Simulation summary

## chlorinated monoclinic HfO<sub>2</sub>(-111) surface at a Cl coverage of 9.2 nm⁻², reaction Hf(dmae)3* + Cl* → Hf vacancy + HfCl(dmae)3(g) (dmae = 2-dimethylaminoethoxide) at a top Hf atom (originally bonded to 4 O and 3 Cl), periodic surface cell, 1.31 nm² in area
ωB97M-V//r2SCAN+rVV10 results
remark: not checked against measurements; includes the strain of a crowded layer; may include a rearrangement of the surface
E<sub>des</sub> of the etch product: 2.52 eV

## (10-10) surface of LaCl<sub>3</sub>, reaction La(SCH3)3* → La vacancy + La(SCH3)3(g) at a top La atom (originally bonded to 8 Cl), periodic surface cell, 1.96 nm² in area
rev-vdW-DF2//r2SCAN+rVV10 results
remark: not checked against measurements
E<sub>des</sub> of the etch product: 5.76 eV

## (100) surface of β-ZrF<sub>4</sub>, reaction Zr(CH3COO)4* → Zr vacancy + Zr(CH3COO)4(g) at a top Zr atom (originally bonded to 6 F), periodic surface cell, 1.54 nm² in area
RPBE//r2SCAN+rVV10 results
remark: not checked against measurements; a state may be metastable
E<sub>des</sub> of the etch product: -0.76 eV

## fluorinated (-111)-oriented slab of monoclinic HfO<sub>2</sub> with 18.3 × 10¹⁴ fluorine atoms per cm², reaction HfCl3* + F* → Hf vacancy + HfFCl3(g) at a top Hf atom (originally bonded to 6 F; already out on the surface, 6.3 Å from its lattice site), reconstructed surface, 1.31 nm² cell
HSE06-D3(BJ)//r2SCAN+rVV10 results
remark: not checked against measurements; the surface has many rebuilt forms, and lower ones may exist; the surface is metastable, as it has a lower form
E<sub>des</sub> of the etch product: 2.41 eV